Simulation summary

Task: estimate the HSE06 on r²SCAN geometries result for a Zn atom (bonded to 3 O; to 5 O without the defect; 2.27 Å from the defect) at an O vacancy holding one H (charge +1; as H on metal; the missing O was bonded to 1 In and 2 Zn; nearest metals Zn at 1.8 Å, In at 2.2 Å, Zn at 2.3 Å, In at 2.8 Å and Ga at 3.1 Å) in amorphous InGaZnO4 (cooled at 270 K/ps) (remark: such values missed their lab check; a learned potential made the glass; includes a lasting rearrangement of the glass).
Answer: quadrupole coupling C_Q of ⁶⁷Zn 48.8 MHz